Computed values

| Compound | Symmetry | System | Theory | Remark | Result |
|---|---|---|---|---|---|
| a-InGaZnO4 (low density, 5.24 g/cc) | - | In atom (with a share of the trapped electrons; neighbours O at 2.11, 2.15, 2.29 and 2.42 Å; nearest metal Zn at 2.61 Å; 2.18 Å from the defect) at an O vacancy holding one H (charge -1; as H on metal; the missing O was bonded to 1 In, 1 Ga and 1 Zn; nearest metals Zn at 1.5 Å, Ga at 1.9 Å, In at 2.2 Å, Zn at 2.7 Å and In at 3.1 Å) | r²SCAN | a learned potential made the glass; metals trap two of the electrons, and in HSE06 such forms are almost never as stable as charge +1 | gain of s electrons in the atom's sphere (relative to the same atom without the defect) 0.19 |
| cubic indium phosphide | #216 | Zr_{In} center | r2SCAN+rVV10 with HSE06 band edges | a further charge may be stable; this method missed its lab check | highest stable charge 1 e; lowest stable charge 0.00 e |
| w-AlN:Sc with Sc at 41.7% of cation sites | - | (0001) film, equibiaxial strain -2%, one SQS realization, cell contents Al28Sc20N48 | r2SCAN+rVV10 | - | effective coordination number of Al 4.0; mean bond length of Al 1.901 Å; effective coordination number of Sc 4.0; mean bond length of Sc 2.061 Å; effective coordination number of N 3.8; mean bond length of N 1.950 Å |
| gas-phase reaction Ru(dmap)3 + H2O → Ru(OH)(dmap)2 + Hdmap | - | dmap: 1-dimethylamino-2-propoxo | transition-state theory on PBE0-D3(BJ) | not checked against measurements; the saddle lies below the separated products; the reactants first form a complex; the barrier from the reactants' complex may be much higher | log10 of the rate per molecule in s⁻¹ under 100 Pa of the co-reactant (200 °C) 4.7; log10 of the rate per molecule in s⁻¹ under 100 Pa of the co-reactant (300 °C) 4.2; log10 of the rate per molecule in s⁻¹ under 100 Pa of the co-reactant (400 °C) 3.9 |
| O2_i molecule in a-In-Ga-Zn-O at an In:Ga:Zn atomic ratio of 1:2:1 | - | located by a void, where at net charge 0 it sits as triplet molecular O2, one end forming a 2.37 Å Zn–O bond and the other O free of metal bonds | HISS | a learned potential made the glass; not checked against measurements, and a related check on crystals missed; one site in one model; includes a lasting rearrangement of the glass | effective correlation energy U -0.07 eV |
| wurtzite gallium nitride | #186 | Br_{N} center, direction-averaged, q = +2, n_def = 1e20 cm⁻³, carrier-phonon scattering not included | PBEsol (partly with r2SCAN force constants) + T-matrix and Boltzmann transport | the same calculation in r2SCAN missed its lab check on dopants that give free carriers | lattice thermal conductivity at 300 K (with only the defect's mass change) 155 W/(m K) |
| ruthenium | #194 | [-12-10] step on the (10-10) surface, single-height step modelled by the stepped (30-31) surface without reconstruction, terraces 12.7 Å across ending in two closely spaced planes, edge termination most favoured by PBEsol, whose most undercoordinated atom is 8-coordinate Ru | LDA on rescaled PBEsol geometries | such dipoles came out smaller than the few measured ones | step dipole moment per period (positive if it lowers the work function) -0.030 D |
| otherwise H-covered Si(001)-2×1, with its top layer of Ge | - | band of the wag of BH2 bonded to two Ge (one mode per cell) at the reacting site after the step B2H6(g) → BH3* + BH3(g) (at the two atoms of one dimer (bare Ge and bare Ge)), simulation cell of 2.4 nm² | r2SCAN+rVV10 | the product may have lower forms | harmonic wavenumber 739 cm-1; harmonic wavenumber with D in place of H 560 cm-1 |